Crystal & Space group & Case & Theory & Result & measured \\
\hline
Mg2HfTiO6 & Ibca & - & r2SCAN+U & mass per unit volume 5.59 g/cm³; decomposition energy (negative if stable) 47 meV atom⁻¹ & - \\
NiHN3O9 & Pc & (101) surface plane & r2SCAN+U+rVV10 & surface formation energy 0.33 J/m2 & - \\
Pd4InAl & P21/m & - & r2SCAN+rVV10 & mass per unit volume 10.28 g/cm³; decomposition energy (negative if stable) 15 meV atom⁻¹; crystal binding energy relative to isolated atoms 4.72 eV atom⁻¹; Fermi-level density of states 0.39 per eV per atom & - \\
CuBS2 & Cmc21 & - & r2SCAN+rVV10 & volume 17.1 Å³/atom & - \\
ReAu3AlSi & P4/nmm & - & DFT (r2SCAN) & mass per unit volume 14.87 g/cm³; decomposition energy (negative if stable) 6 meV atom⁻¹; crystal binding energy relative to isolated atoms 4.63 eV atom⁻¹; Fermi-level density of states 0.19 per eV per atom & - \\
Ru2Si & P-62m & - & DFT (r2SCAN) & mass per unit volume 9.53 g/cm³; decomposition energy (negative if stable) 111 meV atom⁻¹; crystal binding energy relative to isolated atoms 6.08 eV atom⁻¹; Fermi-level density of states 0.61 per eV per atom & Ru2Si (orthorhombic, Pnma): density 9.75 g/cm³ \\
VPdTe2 & Pmna & (010) surface plane & r2SCAN+rVV10 & surface formation energy 0.21 J/m2 & - \\
Pd2Y3 & R-3 & (11-20) surface plane & DFT (r2SCAN) & electron work function 2.93 eV & - \\
PdZnF6 & R-3 & - & r2SCAN0 & computed direct gap E_g^dir 5.20 eV; mass per unit volume 4.94 g/cm³; decomposition energy (negative if stable) -84 meV atom⁻¹ & density 4.9 g/cm³ (LiSbF6 type, X-ray) \\
Sc2YGe6SbTe12 & C2/m & (110) surface plane & r2SCAN+rVV10 & ionization potential (IP) 4.92 eV & - \\
In2SbAs & P2_12_12_1 & - & the study of doping limits (r2SCAN+rVV10, against HSE06's band edges) & lowest Fermi level attainable by p-type doping, referenced to the VBM -0.49 eV; E_C − E_F at the n-type doping limit -0.91 eV & - \\
Ga2Mg3BaGe2O10Cl2 & C2 & - & hybrid DFT (HSE06) & volume 14.0 Å³/atom & - \\
Cu2InAlTe4 & I-4 & - & hybrid DFT (HSE06) & computed direct gap E_g^dir 1.56 eV; computed SOC-corrected band gap 1.32 eV; mass per unit volume 5.56 g/cm³; decomposition energy (negative if stable) 3 meV atom⁻¹ & - \\
BeHgO2 & P2_1 & - & DD-r2SCANH with spin-orbit coupling & DD-r2SCANH minimum direct gap minus fundamental gap 0.00 eV & - \\
K2Zn2PdO4 & P42/m & - & DFT (r2SCAN) & incompressibility 49 GPa & - \\
HfCs12SiTe2F16 & P4/mmm & - & r2SCAN+rVV10 & mass per unit volume 4.82 g/cm³; decomposition energy (negative if stable) 17 meV atom⁻¹; crystal binding energy relative to isolated atoms 4.26 eV atom⁻¹ & - \\